Calculated properties

We ran HSE06 hybrid DFT on the (001) surface of BaIn2As2 (P2/m) (ending in In over As, from the bulk band edges) and found that its ionization energy is 3.70 eV. When the (100) face of Ba2CaTeO6 (Fm-3m) (CaTeO4-terminated, with O beneath, from the bulk band edges) is calculated with r2SCAN meta-GGA, the ionization energy is 5.62 eV. We ran HSE06 hybrid DFT on the (100) face of Cd4Te3S (Pmm2) (Cd2Te2-terminated, with Cd2TeS beneath, from the bulk band edges) and found that its ionization energy is 5.82 eV. We ran HSE06 hybrid DFT on the (110) face of MgHg3Te4 (P-43m) (Hg2Te2-terminated, with MgHgTe2 beneath, from the bulk band edges) and found that its ionization energy is 5.58 eV. When the (101) surface of Hf3TiO8 (I-42m) (ending in O over Hf, from the bulk band edges) is calculated with HSE06 hybrid DFT, the ionization energy is 7.05 eV. When the (0001) surface of MnPSe3 (R-3) (ending in 3 Se over P, from the bulk band edges) is calculated with HSE06 hybrid DFT, the ionization energy is 6.21 eV. We ran r2SCAN meta-GGA on the (001) face of Ag2PO3F (C2/c) (terminated by a half-occupied layer of Ag, with F beneath, from the bulk band edges) and found that its ionization energy is 6.55 eV. When the (111) face of KNaMoO2F4 (P4/nmm) (O-terminated, with MoF3 beneath, from the bulk band edges) is calculated with r2SCAN meta-GGA, the ionization energy is 7.16 eV.